We ran r2SCAN meta-GGA on AuNaTe4 (P2/c) (at 8 gigapascals) and found that its mean atomic volume is 26.3 A^3/atom.